We ran DFT-HSE06 on neutral $\mathrm{Va_{Zr}}$ in Al$_{4}$ZrHf [F$\bar{4}$3m] (24-atom supercell) and found that its density of states within about 0.4 eV of the Fermi level is 0.319 states/eV per atom.
We ran DFT-r2SCAN on $\mathrm{N_{C}}$ (site 2 of 4) in TiTa$_{2}$C$_{3}$ [Pmmm] (8.33% N substitution) and found that its lattice constant a is 3.125 Å, its lattice constant b is 4.417 Å, its lattice constant c is 9.372 Å, its mean distance from the doped site to its 6 nearest neighbours is 2.256 Å and its change in volume per atom is -0.268 %.
We ran DFT-HSE06 on the (100) surface of tetragonal TaYBa$_{2}$O$_{6}$ (5.9 Å thick film) and found that its ionization potential is 5.71 eV.
When the (110) surface of Ba2TbSbO6 [Fm-3m] (6.0 Å film) is calculated with HSEsol, the largest spin moment on one atom is 5.816 μB.
We ran DFT-r2SCAN on Nb$_{2}$HfCN$_{2}$ [I4mm] and found that its lattice constant a is 3.151 Å, its lattice constant c is 13.65 Å, its density is 9.906 g/cm³, its mean distance to the nearest neighbour is 2.198 Å and its shortest distance between two atoms is 2.165 Å.
We ran DFT-PBEsol on In$_{3}$FeSc$_{4}$ [P4/mmm] and found that its volume is 19.8 Å³ per atom.
When the (001) surface of VBa$_{2}$O$_{4}$ [I4/mmm] (6.6 Å thick film) is calculated with MS0 (remark: doubtful: it includes the strain energy of another functional's geometry), the surface energy is 0.34 J/m².
We ran AM05 on neutral $\mathrm{Va_{Nb}}$ in Ni$_{2}$Nb [I4/mmm] (27-atom supercell) and found that its density of states within about 0.4 eV of the Fermi level is 0.884 states/eV per atom.